Computed values

With r²SCAN+rVV10, we obtain for Y2AgAuSe4 [P-6m2] a mean atoms-in-molecules (AIM) basin volume for Ag of 33.4 Å^3, a mean atoms-in-molecules (AIM) basin volume for Y of 15.2 Å^3, a mean atoms-in-molecules (AIM) basin volume for Au of 35.7 Å^3 and a mean atoms-in-molecules (AIM) basin volume for Se of 34.9 Å^3.